Calculated properties

Crystal & Space group & System & Functional & Remark & net magnetization [μB/atom] \\
\hline
FeSn & Cmmm & - & optB86b-vdW & - & 0.8 \\
CoRh (11$\bar{2}$0) & P$\bar{3}$m1 & thickness t = 7.8 Å & DFT (PBEsol) & - & 0.9 \\
Al$_3$NiTi$_2$ & - & (10$\bar{1}$0)-oriented film, ~9 Å thick, indexed on the ordered crystal's axes, outermost Al replaced by Si & WC & - & 0.2 \\
Al$_2$Co$_3$Si (110) & P4/mmm & thickness t = 5.9 Å & DFT (PBEsol) & - & 0.0 \\
BaCoSe2O8 & C2/m & - & HSE06 hybrid DFT & - & 0.2 \\
FeNi$_6$ & R$\bar{3}$ & - & DFT-LDA & - & 0.9 \\
AsNpS & P4/nmm & - & DFT-LDA & - & 1.2 \\
ordered Cs$_{0.5}$Rb$_{0.5}$MnBr$_3$ & P$\bar{6}$m2 & - & DFT-LDA & not the ground state & 1.0 \\
FeMn$_4$Rh$_7$Si$_4$ & P$\bar{4}$3m & - & DFT (PBEsol) & - & 1.2 \\
BaF$_6$Ni & - & (11$\bar{2}$0)-oriented film, approximately 11 Å thick, with Br on the outermost F sites & BEEF-vdW & - & 0.2 \\
orthorhombic perovskite CrO$_3$Sc & - & - & r2SCAN+rVV10 & not the ground state & 0.6 \\
CuTiZr & - & (110)-oriented film, approximately 9 Å thick, with Au on the outermost Cu sites & r2SCAN meta-GGA & - & 0.4 \\